We ran DFT-LDA on a 2D sheet of palladium phosphide sulfide (space group Pbcn) (2-layer) and found that its electron affinity is 4.83 eV.

When a neutral Zn-on-Y antisite (next to 6 Ga and 1 Zn) in Y4ZnGa3 (space group Pmm2) (32-atom cell, from the pure elements) is calculated with GAM (remark: doubtful: it includes the strain energy of another functional's geometry), the formation enthalpy is 1.73 eV.

We ran r²SCAN on Ca2Pd3 (space group Cmce) and found that its a is 5.450 Å, its lattice constant b is 9.521 Å, its lattice constant c is 8.136 Å, its theoretical density is 6.284 g/cm3, its average nearest-neighbor distance ⟨dNN⟩ is 2.765 Å and its min. internuclear distance is 2.640 Å.

When intermetallic Mo2RhNi (space group Pmmm) is calculated with PET-OMat-S (machine-learned potential), the frequency of the lowest Γ-point optical mode (negative values denote imaginary frequencies) is 110.4 cm-1.